Relaxed structures from a DFT study of CH3CH2I adsorbed on Mo(110) precovered with 1.7 PhEt per nm²

They can include metastable forms and reference structures, such as a clean host or a free molecule. Learned potentials proposed many of the starting structures, and made any amorphous part.

A slab (C26H35IMo100), relaxed in rev-vdW-DF2 with the first 50 atoms held:
162
Lattice="13.6343 0 0 -4.5448 12.8545 0 0 0 25" pbc="T T F"
Mo 0 0 6
Mo 2.727 0 6
Mo 5.454 0 6
Mo 8.181 0 6
Mo 10.907 0 6
Mo -0.909 2.571 6
Mo 1.818 2.571 6
Mo 4.545 2.571 6
Mo 7.272 2.571 6
Mo 9.998 2.571 6
Mo -1.818 5.142 6
Mo 0.909 5.142 6
Mo 3.636 5.142 6
Mo 6.363 5.142 6
Mo 9.089 5.142 6
Mo -2.727 7.713 6
Mo 0 7.713 6
Mo 2.727 7.713 6
Mo 5.454 7.713 6
Mo 8.181 7.713 6
Mo -3.636 10.284 6
Mo -0.909 10.284 6
Mo 1.818 10.284 6
Mo 4.545 10.284 6
Mo 7.272 10.284 6
Mo 0.909 1.286 8.226
Mo 3.636 1.286 8.226
Mo 6.363 1.286 8.226
Mo 9.089 1.286 8.226
Mo 11.816 1.286 8.226
Mo 0 3.856 8.226
Mo 2.727 3.856 8.226
Mo 5.454 3.856 8.226
Mo 8.181 3.856 8.226
Mo 10.907 3.856 8.226
Mo -0.909 6.427 8.226
Mo 1.818 6.427 8.226
Mo 4.545 6.427 8.226
Mo 7.272 6.427 8.226
Mo 9.999 6.427 8.226
Mo -1.818 8.998 8.226
Mo 0.909 8.998 8.226
Mo 3.636 8.998 8.226
Mo 6.363 8.998 8.226
Mo 9.089 8.998 8.226
Mo -2.727 11.569 8.226
Mo 0 11.569 8.226
Mo 2.727 11.569 8.226
Mo 5.454 11.569 8.226
Mo 8.181 11.569 8.226
Mo 5.45 0.005 10.443
Mo 13.628 0.006 10.44
Mo 7.281 2.577 10.445
Mo 0.91 5.137 10.445
Mo 9.088 5.14 10.439
Mo -2.725 7.713 10.425
Mo 2.732 7.711 10.44
Mo 7.268 10.283 10.445
Mo 2.705 -0.001 10.452
Mo 8.17 0.013 10.46
Mo -0.899 2.578 10.46
Mo 1.827 2.563 10.459
Mo 4.558 2.568 10.455
Mo 9.994 2.571 10.459
Mo 3.619 5.15 10.454
Mo 6.368 5.141 10.453
Mo 11.8 5.157 10.46
Mo 0.013 7.699 10.469
Mo 5.456 7.723 10.464
Mo 8.202 7.703 10.462
Mo -0.909 10.282 10.452
Mo 1.829 10.274 10.456
Mo 4.542 10.284 10.454
Mo 9.981 10.29 10.469
Mo 6.371 12.839 10.456
Mo 5.423 3.868 12.536
Mo -0.912 6.434 12.541
Mo 9.098 8.995 12.541
Mo 9.085 1.245 12.562
Mo 3.658 1.292 12.588
Mo 11.805 1.29 12.643
Mo 2.731 3.84 12.563
Mo 0.006 3.897 12.55
Mo 10.92 3.852 12.636
Mo 4.553 6.419 12.645
Mo 7.267 6.429 12.638
Mo -1.825 8.991 12.567
Mo 6.401 9.015 12.551
Mo 0.009 11.55 12.563
Mo 2.696 11.601 12.565
Mo 5.412 11.569 12.561
Mo 0.919 1.284 12.722
Mo 6.39 1.256 12.654
Mo 8.182 3.841 12.711
Mo 1.82 6.418 12.73
Mo 10.005 6.441 12.733
Mo 0.897 9.004 12.659
Mo 3.639 9.016 12.724
Mo -2.72 11.555 12.652
Mo 8.159 11.563 12.725
C 12.188 0.126 14.769
C 13.052 1.304 14.78
C 9.697 3.829 14.781
C 10.524 5.029 14.773
C 7.659 5.233 14.778
C 3.325 6.396 14.769
C 8.49 6.433 14.771
C 4.163 7.591 14.782
C 1.298 7.808 14.771
C 2.133 9.006 14.791
C -4.005 11.514 14.77
C -3.138 12.685 14.789
C 0.844 1.152 14.935
C 8.267 3.934 14.925
C 9.93 6.342 14.944
C 1.887 6.49 14.938
C 3.562 8.893 14.941
C 8.193 11.647 14.932
H 11.16 0.253 15.126
I 4.947 1.767 15.057
H 12.624 2.246 15.135
H 10.149 2.896 15.13
H 11.552 4.93 15.139
H 6.628 5.326 15.131
H 3.777 5.461 15.119
H 8.035 7.359 15.139
H 5.194 7.487 15.136
H 0.271 7.915 15.137
H 1.676 9.934 15.143
H -3.573 10.574 15.132
H -2.113 12.551 15.143
H 1.422 1.928 15.44
H 7.715 3.132 15.415
H 4.112 9.687 15.447
H 0.108 5.449 15.524
H 7.768 9.627 15.506
H 1.575 4.464 15.56
H -1.931 7.365 15.576
H 10.25 8.363 15.58
H 6.371 10.708 15.554
H 2.724 12.399 15.597
C 1.179 5.469 15.801
C 10.626 7.353 15.826
C 7.451 10.648 15.791
H 0.224 11.945 15.795
C 0.741 12.696 16.409
C 2.215 12.464 16.579
H 2.407 11.514 17.112
H 7.24 0.415 17.156
H 4.732 0.078 17.326
C 1.33 5.754 17.3
C 10.434 7.068 17.322
C 7.678 10.87 17.292
H 8.746 10.778 17.544
H 2.391 5.753 17.595
H 10.834 6.077 17.587
H 0.91 6.739 17.556
H 9.366 7.083 17.59
H 7.347 11.875 17.594
H 0.808 4.994 17.902
H -2.684 7.821 17.936
H 7.122 10.132 17.889

A slab (C26H35IMo100), relaxed in rev-vdW-DF2 with the first 50 atoms held:
162
Lattice="13.6343 0 0 -4.5448 12.8545 0 0 0 25" pbc="T T F"
Mo 0 0 6
Mo 2.727 0 6
Mo 5.454 0 6
Mo 8.181 0 6
Mo 10.907 0 6
Mo -0.909 2.571 6
Mo 1.818 2.571 6
Mo 4.545 2.571 6
Mo 7.272 2.571 6
Mo 9.998 2.571 6
Mo -1.818 5.142 6
Mo 0.909 5.142 6
Mo 3.636 5.142 6
Mo 6.363 5.142 6
Mo 9.089 5.142 6
Mo -2.727 7.713 6
Mo 0 7.713 6
Mo 2.727 7.713 6
Mo 5.454 7.713 6
Mo 8.181 7.713 6
Mo -3.636 10.284 6
Mo -0.909 10.284 6
Mo 1.818 10.284 6
Mo 4.545 10.284 6
Mo 7.272 10.284 6
Mo 0.909 1.286 8.226
Mo 3.636 1.286 8.226
Mo 6.363 1.286 8.226
Mo 9.089 1.286 8.226
Mo 11.816 1.286 8.226
Mo 0 3.856 8.226
Mo 2.727 3.856 8.226
Mo 5.454 3.856 8.226
Mo 8.181 3.856 8.226
Mo 10.907 3.856 8.226
Mo -0.909 6.427 8.226
Mo 1.818 6.427 8.226
Mo 4.545 6.427 8.226
Mo 7.272 6.427 8.226
Mo 9.999 6.427 8.226
Mo -1.818 8.998 8.226
Mo 0.909 8.998 8.226
Mo 3.636 8.998 8.226
Mo 6.363 8.998 8.226
Mo 9.089 8.998 8.226
Mo -2.727 11.569 8.226
Mo 0 11.569 8.226
Mo 2.727 11.569 8.226
Mo 5.454 11.569 8.226
Mo 8.181 11.569 8.226
Mo -0.905 2.572 10.442
Mo 7.281 2.58 10.443
Mo 0.919 5.146 10.441
Mo 9.079 5.137 10.441
Mo 10.902 7.708 10.436
Mo -0.91 10.286 10.427
Mo 0.914 12.847 10.434
Mo 6.359 12.841 10.438
Mo 2.714 0.002 10.477
Mo 8.173 0.019 10.464
Mo 13.614 0.005 10.45
Mo 1.805 2.59 10.452
Mo 4.559 2.56 10.46
Mo 10.008 2.559 10.476
Mo -1.817 5.139 10.479
Mo 3.643 5.119 10.455
Mo 6.352 5.148 10.479
Mo -0.006 7.724 10.464
Mo 2.741 7.702 10.462
Mo 5.453 7.722 10.461
Mo 8.19 7.695 10.451
Mo -3.61 10.28 10.456
Mo 1.805 10.283 10.467
Mo 4.532 10.307 10.462
Mo 7.302 10.27 10.467
Mo 3.615 1.306 12.568
Mo 9.095 1.268 12.587
Mo 2.751 3.847 12.584
Mo 8.181 3.85 12.575
Mo 5.459 3.867 12.602
Mo 10.866 3.88 12.587
Mo -0.853 6.423 12.587
Mo 1.808 6.425 12.563
Mo 7.28 6.446 12.592
Mo 0.937 8.983 12.573
Mo 3.614 8.999 12.642
Mo 6.368 9.014 12.562
Mo -2.75 11.559 12.57
Mo 5.463 11.576 12.573
Mo 8.171 11.579 12.58
Mo 0.936 1.258 12.743
Mo 6.352 1.272 12.698
Mo 11.821 1.292 12.698
Mo -0.002 3.838 12.705
Mo 4.572 6.397 12.671
Mo 10.005 6.439 12.692
Mo -1.833 8.991 12.671
Mo 0.023 11.556 12.666
Mo 9.07 9.011 12.76
Mo 2.756 11.555 12.754
C 4.747 0.489 14.582
C 12.075 3.059 14.6
C -2.001 7.296 14.629
C 7.185 0.288 14.848
C 13.05 0.802 14.805
H 3.858 1.112 14.836
C 9.166 7.464 14.818
C -3.07 9.521 14.796
C 6.028 1.154 14.872
C 0.757 1.368 14.922
C 11.861 1.624 14.866
C 0.886 2.814 14.883
C -0.261 3.669 14.893
H 11.197 3.689 14.87
C 10.349 6.643 14.866
H -1.1 6.699 14.89
C -1.866 8.731 14.857
C 9.223 8.93 14.923
C 1.211 11.1 14.881
C 2.532 11.694 14.94
C 0.031 11.911 14.854
I 4.39 7.81 15.078
H -2.998 10.568 15.13
H 8.126 0.719 15.206
H 1.843 3.232 15.216
H 8.23 7.009 15.173
H 1.125 10.06 15.217
H 8.396 12.624 15.161
H 5.287 3.12 15.334
H -0.975 9.126 15.348
H -0.884 11.555 15.332
H 1.528 0.787 15.437
H -0.201 4.647 15.373
H 10.308 5.683 15.384
H 3.34 11.134 15.419
H 9.833 1.802 15.504
H 1.769 7.138 15.547
H 10.491 0.153 15.625
H 7.022 2.906 15.612
H 7.217 9.217 15.629
H 8.187 10.682 15.612
C 6.043 2.405 15.723
C 10.732 1.22 15.787
C 8.228 9.604 15.846
H 3.108 4.992 15.878
C 2.561 7.032 16.306
C 2.837 5.62 16.744
H 2.447 7.765 17.115
C 5.76 2.112 17.203
H 1.943 5.171 17.215
C 11.06 1.471 17.265
H 4.772 1.642 17.331
C 8.567 9.402 17.329
H 11.29 2.533 17.443
H 3.658 5.569 17.476
H 11.935 0.881 17.578
H 6.514 1.426 17.619
H 8.575 8.332 17.587
H 9.561 9.81 17.566
H 5.775 3.039 17.798
H 10.213 1.194 17.911
H 7.829 9.903 17.975

A slab (C26H35IMo100), relaxed in rev-vdW-DF2 with the first 50 atoms held:
162
Lattice="13.6343 0 0 -4.5448 12.8545 0 0 0 25" pbc="T T F"
Mo 0 0 6
Mo 2.727 0 6
Mo 5.454 0 6
Mo 8.181 0 6
Mo 10.907 0 6
Mo -0.909 2.571 6
Mo 1.818 2.571 6
Mo 4.545 2.571 6
Mo 7.272 2.571 6
Mo 9.998 2.571 6
Mo -1.818 5.142 6
Mo 0.909 5.142 6
Mo 3.636 5.142 6
Mo 6.363 5.142 6
Mo 9.089 5.142 6
Mo -2.727 7.713 6
Mo 0 7.713 6
Mo 2.727 7.713 6
Mo 5.454 7.713 6
Mo 8.181 7.713 6
Mo -3.636 10.284 6
Mo -0.909 10.284 6
Mo 1.818 10.284 6
Mo 4.545 10.284 6
Mo 7.272 10.284 6
Mo 0.909 1.286 8.226
Mo 3.636 1.286 8.226
Mo 6.363 1.286 8.226
Mo 9.089 1.286 8.226
Mo 11.816 1.286 8.226
Mo 0 3.856 8.226
Mo 2.727 3.856 8.226
Mo 5.454 3.856 8.226
Mo 8.181 3.856 8.226
Mo 10.907 3.856 8.226
Mo -0.909 6.427 8.226
Mo 1.818 6.427 8.226
Mo 4.545 6.427 8.226
Mo 7.272 6.427 8.226
Mo 9.999 6.427 8.226
Mo -1.818 8.998 8.226
Mo 0.909 8.998 8.226
Mo 3.636 8.998 8.226
Mo 6.363 8.998 8.226
Mo 9.089 8.998 8.226
Mo -2.727 11.569 8.226
Mo 0 11.569 8.226
Mo 2.727 11.569 8.226
Mo 5.454 11.569 8.226
Mo 8.181 11.569 8.226
Mo 2.704 -0.001 10.449
Mo 10.894 0.001 10.438
Mo 7.286 2.579 10.445
Mo 12.722 2.577 10.438
Mo 0.896 5.138 10.442
Mo 6.364 5.144 10.443
Mo 0.011 7.689 10.448
Mo 2.723 7.722 10.429
Mo 8.179 7.71 10.439
Mo -3.63 10.286 10.431
Mo 5.439 0.002 10.466
Mo 8.165 0.005 10.475
Mo 13.612 0.009 10.47
Mo 1.809 2.583 10.473
Mo 4.556 2.561 10.458
Mo 10.011 2.559 10.454
Mo -1.812 5.148 10.466
Mo 3.62 5.148 10.462
Mo 9.086 5.144 10.461
Mo 5.454 7.712 10.479
Mo 10.892 7.727 10.452
Mo -0.89 10.264 10.463
Mo 1.842 10.279 10.45
Mo 4.558 10.287 10.45
Mo 7.288 10.278 10.469
Mo 8.178 11.578 12.532
Mo 9.04 1.274 12.573
Mo 2.773 3.846 12.558
Mo 8.174 3.811 12.558
Mo 5.45 3.859 12.562
Mo 10.893 3.861 12.633
Mo 4.551 6.395 12.566
Mo 10.015 6.438 12.64
Mo -0.924 6.493 12.564
Mo -1.805 9.035 12.55
Mo 6.364 9.013 12.648
Mo 2.7 11.55 12.587
Mo -2.738 11.575 12.576
Mo -0.018 11.577 12.557
Mo 5.452 11.575 12.572
Mo 0.919 1.279 12.655
Mo 3.601 1.319 12.673
Mo 6.383 1.266 12.663
Mo 11.792 1.276 12.725
Mo 0.002 3.862 12.707
Mo 1.828 6.443 12.669
Mo 7.267 6.415 12.73
Mo 0.883 9.006 12.74
Mo 3.616 8.995 12.705
Mo 9.101 9.019 12.72
C 3.363 7.243 14.63
C 7.598 9.025 14.748
C -0.355 1.255 14.752
C 0.485 2.451 14.777
C 11.255 2.668 14.771
C 12.088 3.865 14.767
C 8.881 6.466 14.788
C 2.075 6.591 14.844
C 0.895 7.415 14.757
C 9.672 7.691 14.783
C 6.8 7.804 14.784
C 2.29 9.471 14.821
C 11.841 1.354 14.935
C -0.115 3.754 14.921
C 7.448 6.525 14.94
H 4.235 6.613 14.903
C 3.492 8.679 14.877
C 0.953 8.881 14.902
C 9.038 8.986 14.932
H 0.101 0.329 15.12
I 5.015 0.966 15.086
H 1.51 2.34 15.139
H 10.224 2.771 15.129
H 11.639 4.798 15.122
H 9.363 5.548 15.14
H -0.054 6.962 15.091
H 10.705 7.623 15.139
H 7.114 9.941 15.108
H 5.797 7.88 15.196
H 2.367 10.511 15.169
H 3.53 3.846 15.313
H 2.043 5.63 15.357
H 4.355 9.09 15.403
H 0.422 4.536 15.457
H 6.928 5.72 15.46
H -1.072 9.132 15.532
H -2.893 10.174 15.492
H 9.199 11.023 15.545
H 6.927 12.176 15.505
H 10.051 0.367 15.58
H -0.125 10.617 15.573
C 11.134 0.334 15.799
H 5.997 3.439 15.83
C -0.077 9.536 15.797
C 9.683 10.057 15.782
C 5.177 2.949 16.371
C 3.875 3.693 16.358
H 3.984 4.7 16.802
H 3.088 3.163 16.916
C 11.384 0.555 17.296
H 5.499 2.569 17.348
C 0.199 9.312 17.289
C 9.57 9.772 17.285
H 12.458 0.488 17.529
H 0.23 8.238 17.528
H 10.075 8.829 17.545
H 11.034 1.55 17.61
H 1.169 9.746 17.578
H 8.516 9.685 17.592
H -0.582 9.778 17.91
H -3.603 10.58 17.874
H 6.312 12.656 17.9

A slab (C26H35IMo100), relaxed in rev-vdW-DF2 with the first 50 atoms held:
162
Lattice="13.6343 0 0 -4.5448 12.8545 0 0 0 25" pbc="T T F"
Mo 0 0 6
Mo 2.727 0 6
Mo 5.454 0 6
Mo 8.181 0 6
Mo 10.907 0 6
Mo -0.909 2.571 6
Mo 1.818 2.571 6
Mo 4.545 2.571 6
Mo 7.272 2.571 6
Mo 9.998 2.571 6
Mo -1.818 5.142 6
Mo 0.909 5.142 6
Mo 3.636 5.142 6
Mo 6.363 5.142 6
Mo 9.089 5.142 6
Mo -2.727 7.713 6
Mo 0 7.713 6
Mo 2.727 7.713 6
Mo 5.454 7.713 6
Mo 8.181 7.713 6
Mo -3.636 10.284 6
Mo -0.909 10.284 6
Mo 1.818 10.284 6
Mo 4.545 10.284 6
Mo 7.272 10.284 6
Mo 0.909 1.286 8.226
Mo 3.636 1.286 8.226
Mo 6.363 1.286 8.226
Mo 9.089 1.286 8.226
Mo 11.816 1.286 8.226
Mo 0 3.856 8.226
Mo 2.727 3.856 8.226
Mo 5.454 3.856 8.226
Mo 8.181 3.856 8.226
Mo 10.907 3.856 8.226
Mo -0.909 6.427 8.226
Mo 1.818 6.427 8.226
Mo 4.545 6.427 8.226
Mo 7.272 6.427 8.226
Mo 9.999 6.427 8.226
Mo -1.818 8.998 8.226
Mo 0.909 8.998 8.226
Mo 3.636 8.998 8.226
Mo 6.363 8.998 8.226
Mo 9.089 8.998 8.226
Mo -2.727 11.569 8.226
Mo 0 11.569 8.226
Mo 2.727 11.569 8.226
Mo 5.454 11.569 8.226
Mo 8.181 11.569 8.226
Mo 0.019 0.007 10.441
Mo 1.831 2.566 10.435
Mo 9.991 2.567 10.437
Mo 3.638 5.122 10.441
Mo 11.814 5.144 10.439
Mo 0.004 7.727 10.448
Mo 7.274 10.271 10.419
Mo 0.909 12.838 10.44
Mo 2.73 0 10.483
Mo 8.169 0.021 10.457
Mo -0.902 2.57 10.474
Mo 4.558 2.554 10.471
Mo 7.282 2.59 10.451
Mo 0.901 5.149 10.47
Mo 6.352 5.148 10.463
Mo 9.099 5.124 10.459
Mo -2.707 7.71 10.457
Mo 2.736 7.704 10.473
Mo 5.456 7.717 10.454
Mo 8.21 7.698 10.472
Mo -0.938 10.288 10.476
Mo 1.802 10.28 10.454
Mo 4.529 10.304 10.465
Mo 9.983 10.289 10.465
Mo 6.371 12.849 10.455
Mo 6.374 8.995 12.543
Mo 3.639 1.341 12.598
Mo 9.105 1.251 12.587
Mo 11.753 1.285 12.572
Mo 0.053 3.821 12.586
Mo 2.74 3.856 12.586
Mo 5.445 3.896 12.596
Mo 8.17 3.884 12.574
Mo 1.82 6.416 12.562
Mo 7.263 6.455 12.586
Mo -1.824 8.989 12.585
Mo 0.917 8.975 12.573
Mo 3.603 8.99 12.638
Mo 9.088 9.009 12.596
Mo 5.464 11.535 12.571
Mo 0.912 1.246 12.719
Mo 6.369 1.308 12.68
Mo 10.919 3.853 12.676
Mo -0.932 6.418 12.694
Mo 4.577 6.398 12.677
Mo -2.703 11.541 12.744
Mo 2.76 11.541 12.728
Mo 0.046 11.573 12.705
Mo 8.148 11.565 12.656
Mo 9.979 6.441 12.763
C 12.75 0.323 14.573
C 4.972 0.676 14.612
C -1.147 4.648 14.631
C 7.416 0.422 14.712
H 11.862 0.955 14.814
C 6.273 1.308 14.85
C 10.02 4.821 14.77
C 9.159 10.92 14.759
C 7.981 11.75 14.832
C 0.411 0.937 14.89
H 4.125 1.332 14.9
H -0.249 4.048 14.891
C 11.2 3.994 14.851
C -1.018 6.079 14.881
C 10.076 6.283 14.928
C -2.218 6.872 14.854
C 1.408 11.268 14.914
C -3.138 11.489 14.932
C 2.74 11.826 14.901
C 0.237 12.094 14.869
C 1.537 0.067 14.994
H 8.395 0.847 15.009
H 9.076 4.366 15.107
I 4.44 7.827 15.084
H 9.04 9.873 15.077
H 5.851 11.778 15.125
H -2.136 7.911 15.204
H 5.588 3.284 15.349
H 1.301 10.245 15.288
H 2.45 0.473 15.427
H 0.443 1.9 15.405
H 11.151 3.035 15.369
H 2.366 5.333 15.414
H -0.12 6.476 15.355
H 6.627 10.208 15.439
H -2.385 10.87 15.427
H 3.544 11.275 15.396
H -0.637 11.763 15.431
H 7.335 3.049 15.503
H 8.037 6.548 15.55
C 6.751 11.297 15.577
C 6.361 2.561 15.687
H 9.024 8.002 15.681
C 9.042 6.911 15.842
H 1.798 7.773 15.921
C 2.454 5.736 16.442
C 2.605 7.23 16.431
H 3.311 5.239 16.923
H 1.54 5.436 16.988
C 6.793 11.636 17.073
C 6.188 2.283 17.186
H 6.88 12.722 17.23
C 9.303 6.607 17.323
H 5.206 1.83 17.392
H 2.859 7.689 17.394
H 6.961 1.586 17.546
H 9.286 5.523 17.512
H 10.289 6.985 17.634
H 7.659 11.155 17.554
H 5.881 11.288 17.582
H 6.265 3.212 17.771
H 8.54 7.076 17.962

A slab (C24H30Mo100), relaxed in rev-vdW-DF2 with the first 50 atoms held:
154
Lattice="13.6343 0 0 -4.5448 12.8545 0 0 0 25" pbc="T T F"
Mo 0 0 6
Mo 2.727 0 6
Mo 5.454 0 6
Mo 8.181 0 6
Mo 10.907 0 6
Mo -0.909 2.571 6
Mo 1.818 2.571 6
Mo 4.545 2.571 6
Mo 7.272 2.571 6
Mo 9.998 2.571 6
Mo -1.818 5.142 6
Mo 0.909 5.142 6
Mo 3.636 5.142 6
Mo 6.363 5.142 6
Mo 9.089 5.142 6
Mo -2.727 7.713 6
Mo 0 7.713 6
Mo 2.727 7.713 6
Mo 5.454 7.713 6
Mo 8.181 7.713 6
Mo -3.636 10.284 6
Mo -0.909 10.284 6
Mo 1.818 10.284 6
Mo 4.545 10.284 6
Mo 7.272 10.284 6
Mo 0.909 1.286 8.226
Mo 3.636 1.286 8.226
Mo 6.363 1.286 8.226
Mo 9.089 1.286 8.226
Mo 11.816 1.286 8.226
Mo 0 3.856 8.226
Mo 2.727 3.856 8.226
Mo 5.454 3.856 8.226
Mo 8.181 3.856 8.226
Mo 10.907 3.856 8.226
Mo -0.909 6.427 8.226
Mo 1.818 6.427 8.226
Mo 4.545 6.427 8.226
Mo 7.272 6.427 8.226
Mo 9.999 6.427 8.226
Mo -1.818 8.998 8.226
Mo 0.909 8.998 8.226
Mo 3.636 8.998 8.226
Mo 6.363 8.998 8.226
Mo 9.089 8.998 8.226
Mo -2.727 11.569 8.226
Mo 0 11.569 8.226
Mo 2.727 11.569 8.226
Mo 5.454 11.569 8.226
Mo 8.181 11.569 8.226
Mo -0.905 2.571 10.443
Mo 1.803 2.586 10.449
Mo 7.28 2.577 10.444
Mo 0.917 5.141 10.436
Mo 9.078 5.136 10.439
Mo 10.902 7.708 10.436
Mo -0.909 10.284 10.427
Mo 0.913 12.85 10.433
Mo 6.363 12.844 10.433
Mo 2.714 0.003 10.478
Mo 8.176 0.018 10.46
Mo 13.614 0.004 10.451
Mo 4.558 2.563 10.462
Mo 10.01 2.558 10.476
Mo -1.815 5.139 10.477
Mo 3.637 5.131 10.462
Mo 6.357 5.146 10.474
Mo -0.001 7.722 10.474
Mo 2.734 7.705 10.452
Mo 5.453 7.72 10.452
Mo 8.187 7.697 10.453
Mo -3.61 10.282 10.454
Mo 1.802 10.283 10.465
Mo 4.533 10.299 10.463
Mo 7.299 10.271 10.469
Mo 3.617 1.31 12.57
Mo 9.099 1.267 12.584
Mo 8.179 3.85 12.573
Mo 2.747 3.856 12.587
Mo 5.455 3.873 12.598
Mo 10.862 3.882 12.585
Mo -0.845 6.424 12.588
Mo 1.828 6.432 12.59
Mo 4.542 6.428 12.613
Mo 7.258 6.447 12.591
Mo 0.957 8.986 12.582
Mo 3.664 8.968 12.598
Mo 6.335 8.999 12.59
Mo -2.751 11.558 12.568
Mo 5.463 11.566 12.571
Mo 8.167 11.576 12.579
Mo 0.936 1.257 12.743
Mo 6.356 1.266 12.696
Mo 11.826 1.297 12.703
Mo 0.004 3.845 12.698
Mo 9.999 6.435 12.683
Mo -1.835 8.988 12.67
Mo 9.063 9.011 12.747
Mo 0.022 11.553 12.659
Mo 2.761 11.552 12.747
C 4.755 0.481 14.58
C 12.07 3.065 14.593
C -2.014 7.301 14.628
C 7.191 0.26 14.844
C 13.07 0.824 14.825
H 3.871 1.111 14.837
C 9.15 7.453 14.813
C -3.102 9.518 14.791
C 0.029 11.904 14.846
C 6.042 1.135 14.868
C 0.77 1.406 14.926
C 11.871 1.631 14.872
C 0.885 2.853 14.888
C -0.273 3.691 14.887
H 11.185 3.688 14.858
C 10.337 6.641 14.86
H -1.111 6.713 14.897
C -1.893 8.736 14.856
C 9.195 8.918 14.911
C 1.201 11.082 14.868
C 2.526 11.667 14.934
H -3.037 10.566 15.123
H 8.134 0.682 15.204
H 1.834 3.288 15.224
H 8.217 6.992 15.166
H 1.11 10.042 15.206
H 8.429 12.646 15.183
H -0.89 11.552 15.32
H 1.55 0.832 15.434
H 5.31 3.099 15.36
H -0.225 4.673 15.358
H 10.302 5.679 15.374
H -1.007 9.138 15.352
H 3.327 11.1 15.413
H 9.835 1.788 15.485
H 10.511 0.149 15.627
H 7.048 2.882 15.604
H 7.173 9.171 15.585
H 8.109 10.66 15.555
C 6.071 2.38 15.728
C 10.738 1.22 15.783
C 8.173 9.587 15.809
C 5.817 2.073 17.21
C 11.045 1.487 17.263
C 8.497 9.419 17.299
H 4.836 1.595 17.352
H 11.259 2.553 17.435
H 9.477 9.859 17.542
H 11.924 0.911 17.59
H 6.583 1.387 17.605
H 8.53 8.355 17.576
H 5.838 2.994 17.813
H 10.194 1.203 17.9
H 7.738 9.911 17.926
